With the study of a defect (r²SCAN, against HSE06's band edges, with one trapped carrier's self-interaction removed), we obtain for fluorine at the oxygen position in Li2Al2Si3O10 [P-1, #2] a defect formation energy for a midgap Fermi level, minimized over the allowed atomic chemical potentials of -0.02 eV.
With the study of a defect (r²SCAN, against HSE06's band edges), we obtain for interstitial hydrogen in LiBC [P6_3/mmc, #194] a defect formation energy for a midgap Fermi level, minimized over the allowed atomic chemical potentials of 1.87 eV.
With the study of a defect (r²SCAN+rVV10, against HSE06's band edges, with one trapped carrier's self-interaction removed), we obtain for phosphorus at the sulfur position in zinc gallium sulfide Zn2Ga2S5 [P-4, #81] a defect formation energy for a midgap Fermi level, minimized over the allowed atomic chemical potentials of -0.04 eV.
With the study of a defect (r²SCAN, against HSE06's band edges), we obtain for interstitial hydrogen in alpha-B a defect formation energy for a midgap Fermi level, minimized over the allowed atomic chemical potentials of 2.64 eV.
Calculations on interstitial H in zinc-blende BP [F-43m] with the study of a defect (r²SCAN, against HSE06's band edges) yield a defect formation energy for a midgap Fermi level, minimized over the allowed atomic chemical potentials of 3.33 eV.
Calculations on nitrogen at the oxygen position in barium lead uranium oxide Ba2PbUO6 [P2_1/c, #14] with the study of a defect (r²SCAN, against HSE06's band edges) yield a defect formation energy for a midgap Fermi level, minimized over the allowed atomic chemical potentials of 2.72 eV.
Calculations on interstitial hydrogen in elpasolite-type Cs2AgInF6 with the study of a defect (r²SCAN, against HSE06's band edges) yield a defect formation energy for a midgap Fermi level, minimized over the allowed atomic chemical potentials of 1.67 eV and an E_f(H_i⁺, EF = E_VBM) of -0.65 eV.
Calculations on thallium at the lead position in tetragonal CsPb2Cl5 [I4/mcm, #140] with the study of a defect (r²SCAN+rVV10, against HSE06's band edges) yield a defect formation energy for a midgap Fermi level, minimized over the allowed atomic chemical potentials of -0.27 eV.
With the study of a defect (r²SCAN, against HSE06's band edges), we obtain for interstitial H in K3Br2Cl [P-3m1] a defect formation energy for a midgap Fermi level, minimized over the allowed atomic chemical potentials of 2.60 eV.
Calculations on phosphorus at the sulfur position in lithium aluminum sulfide LiAlS2 [P1, #1] with the study of a defect (r²SCAN, against HSE06's band edges) yield a defect formation energy for a midgap Fermi level, minimized over the allowed atomic chemical potentials of 0.62 eV.
Calculations on interstitial hydrogen in potassium sodium antimonide KNa2Sb [Fm-3m, #225] with the study of a defect (r²SCAN, against HSE06's band edges) yield a defect formation energy for a midgap Fermi level, minimized over the allowed atomic chemical potentials of 1.51 eV.
Calculations on nitrogen at the oxygen position in Pt2O3Cl2 [I4_1, #80] with the study of a defect (r²SCAN, against HSE06's band edges) yield a defect formation energy for a midgap Fermi level, minimized over the allowed atomic chemical potentials of 3.09 eV, an acceptor PL peak energy of 0.73 eV and a defect capture barrier Eb (classical) of 0.35 eV.
With the study of a defect (r²SCAN, against HSE06's band edges), we obtain for germanium at the arsenic position in CsAsO2 [Pbcm, #57] a defect formation energy for a midgap Fermi level, minimized over the allowed atomic chemical potentials of 1.35 eV and an acceptor PL peak energy of 1.70 eV.
With the study of a defect (r²SCAN+rVV10, against HSE06's band edges, with one trapped carrier's self-interaction removed), we obtain for phosphorus at the sulfur position in fangite (Tl3AsS4) a defect formation energy for a midgap Fermi level, minimized over the allowed atomic chemical potentials of 2.54 eV, an acceptor PL peak energy of 0.69 eV and a defect capture barrier Eb (classical) of 0.30 eV.
With the study of a defect (r²SCAN, against HSE06's band edges), we obtain for beryllium at the aluminum position in rhombohedral BiAlO3 a defect formation energy for a midgap Fermi level, minimized over the allowed atomic chemical potentials of 0.87 eV.
With the study of a defect (r²SCAN, against HSE06's band edges), we obtain for fluorine at the oxygen position in Rb2Si3B2O10 [I2_12_12_1, #24] a defect formation energy for a midgap Fermi level, minimized over the allowed atomic chemical potentials of 0.41 eV.
With the study of a defect (r²SCAN, against HSE06's band edges), we obtain for interstitial H in NaAlS2 [R-3m] a defect formation energy for a midgap Fermi level, minimized over the allowed atomic chemical potentials of 1.88 eV.
Calculations on phosphorus at the sulfur position in cesium aluminum sulfide CsAlS2 [C2/c, #15] with the study of a defect (r²SCAN, against HSE06's band edges) yield a defect formation energy for a midgap Fermi level, minimized over the allowed atomic chemical potentials of 1.01 eV.
Calculations on sulfur at the chlorine position in K2NiF4-type Cs2CdCl4 with the study of a defect (r²SCAN+rVV10, against HSE06's band edges) yield a defect formation energy for a midgap Fermi level, minimized over the allowed atomic chemical potentials of 1.51 eV.
Calculations on interstitial hydrogen in spinel CdAl2S4 with the study of a defect (r²SCAN+rVV10, against HSE06's band edges) yield a defect formation energy for a midgap Fermi level, minimized over the allowed atomic chemical potentials of 1.78 eV.
Calculations on interstitial hydrogen in HgIBr [Pmmn, #59] with the study of a defect (r²SCAN+rVV10, against HSE06's band edges) yield a defect formation energy for a midgap Fermi level, minimized over the allowed atomic chemical potentials of 0.99 eV.
Calculations on interstitial hydrogen in potassium rhenium selenide K2Re3Se6 [C2/c, #15] with the study of a defect (r²SCAN, against HSE06's band edges) yield a defect formation energy for a midgap Fermi level, minimized over the allowed atomic chemical potentials of 1.53 eV and an E_f(H_i⁺, EF = E_VBM) of 0.55 eV.
With the study of a defect (r²SCAN+rVV10, against HSE06's band edges), we obtain for interstitial hydrogen in cesium calcium antimonide CsCaSb [P4/nmm, #129] a defect formation energy for a midgap Fermi level, minimized over the allowed atomic chemical potentials of 1.45 eV.
Calculations on K on Ba's site in Ba2IrTaO6 [Fm-3m] with the study of a defect (r²SCAN, against HSE06's band edges, with one trapped carrier's self-interaction removed) yield a defect formation energy for a midgap Fermi level, minimized over the allowed atomic chemical potentials of -0.76 eV.
With the study of a defect (r²SCAN, against HSE06's band edges), we obtain for interstitial H in Ac2ZrSe5 [Pnma] a defect formation energy for a midgap Fermi level, minimized over the allowed atomic chemical potentials of 1.57 eV and an E_f(H_i⁺, EF = E_VBM) of 0.71 eV.
With the study of a defect (r²SCAN, against HSE06's band edges), we obtain for interstitial hydrogen in cesium silver rhodium fluoride Cs2AgRhF6 [Fm-3m, #225] a defect formation energy for a midgap Fermi level, minimized over the allowed atomic chemical potentials of 1.91 eV and an E_f(H_i⁺) at the VBM referenced to H2(g) of -0.16 eV.
With the study of a defect (r²SCAN+rVV10, against HSE06's band edges), we obtain for interstitial hydrogen in RbIF [I4/mmm, #139] a defect formation energy for a midgap Fermi level, minimized over the allowed atomic chemical potentials of 1.54 eV.
Calculations on scandium at the hafnium position in Hf2ON2 [Iba2, #45] with the study of a defect (r²SCAN, against HSE06's band edges, with one trapped carrier's self-interaction removed) yield a defect formation energy for a midgap Fermi level, minimized over the allowed atomic chemical potentials of 1.22 eV, an acceptor PL peak energy of 2.63 eV and a defect capture barrier Eb (classical) of 3.83 eV.
With the study of a defect (r²SCAN+rVV10, against HSE06's band edges), we obtain for interstitial H in PbThTe3 [Pnma] a defect formation energy for a midgap Fermi level, minimized over the allowed atomic chemical potentials of 0.72 eV.
With the study of a defect (r²SCAN+rVV10, against HSE06's band edges), we obtain for interstitial hydrogen in CuSe2Cl [P2_1/c, #14] a defect formation energy for a midgap Fermi level, minimized over the allowed atomic chemical potentials of 1.17 eV.
Calculations on O vacancy in PbHfO3 [R3c] with the study of a defect (r²SCAN, against HSE06's band edges) yield a defect formation energy for a midgap Fermi level, minimized over the allowed atomic chemical potentials of 1.54 eV.
With the study of a defect (r²SCAN, against HSE06's band edges, with one trapped carrier's self-interaction removed), we obtain for a silver monovacancy in chalcopyrite AgAlS2 [I-42d, #122] a defect formation energy for a midgap Fermi level, minimized over the allowed atomic chemical potentials of -0.10 eV.